DFT results

When magnesium at the tin position in tetragonal rutile SnO2 (charge -1, spin 1/2, about Cs symmetry, nucleus: Sn with 6 O at 2.01 to 2.08 Å, 4.66 Å from the atom with the most spin) is calculated with DFT-HSE06 (remark: the isotropic part lacks core polarization), the smallest-magnitude principal value of the ¹¹⁹Sn hyperfine tensor is 16.7 MHz, the intermediate-magnitude principal component of the tin-119 hyperfine interaction is 16.7 MHz and the tin-119 hyperfine tensor eigenvalue with the largest absolute value is 17.7 MHz. When tin at the hafnium position in monoclinic HfO2 (charge -1, spin 1/2, about C1 symmetry, nucleus: Sn with 6 O at 2.06 to 2.37 Å, part of the defect and with the most spin) is calculated with DFT-HSE06 (remark: this charge is never the stable one; the isotropic part lacks core polarization), the smallest-magnitude principal value of the ¹¹⁹Sn hyperfine tensor is -25644 MHz, the intermediate-magnitude principal component of the tin-119 hyperfine interaction is -25653 MHz and the tin-119 hyperfine tensor eigenvalue with the largest absolute value is -25867 MHz. We ran DFT-HSE06 on tin at the silicon position in low quartz (SiO2) (charge -1, spin 1/2, about C1 symmetry, nucleus: Sn with 4 O at 1.98 to 2.07 Å, part of the defect and with the most spin) (remark: a lower, rearranged state exists; the isotropic part lacks core polarization) and found that its smallest-magnitude principal value of the ¹¹⁹Sn hyperfine tensor is -14455 MHz, its intermediate-magnitude principal component of the tin-119 hyperfine interaction is -14524 MHz and its tin-119 hyperfine tensor eigenvalue with the largest absolute value is -15022 MHz. We ran DFT-HSE06 on Sn on In's site next to a vacancy of In in InGaZnO4 in P2/m (Ga and Zn ordered in rows, charge -1, spin 1/2, on the In site with 6 O at a mean 2.19 Å and the In site with 6 O at a mean 2.19 Å, about C1 symmetry, nucleus: Sn with 6 O at 1.98 to 2.19 Å, part of the defect, 5.31 Å from the atom with the most spin) (remark: the isotropic part lacks core polarization) and found that its smallest-magnitude principal value of the ¹¹⁹Sn hyperfine tensor is 1.56 MHz, its intermediate-magnitude principal component of the tin-119 hyperfine interaction is 2.18 MHz and its tin-119 hyperfine tensor eigenvalue with the largest absolute value is 2.30 MHz.